## InSc₃O (space group Pm3̄m, #221)
r²SCAN results
Poisson's ratio from the Hill-averaged bulk and shear moduli: 0.240
longitudinal sound velocity vl (polycrystalline): 6.210 km/s
isotropic aggregate VS: 3.630 km/s
θD^el: 461.2 K

## PbCa₂I₆ (space group C2/m, #12)
MS1 results
calculated direct gap Eg,dir: 3.342 eV

## Ag₃CdPt₆ (space group Pm, #6), +0.75% (010) biaxial strain
r²SCAN results
V/N: 16.1 Å³ per atom

## InAlAsBi (space group P222₁, #17)
PET-MAD-S 1.6 (machine-learned potential) results
E_f: -0.21 eV per atom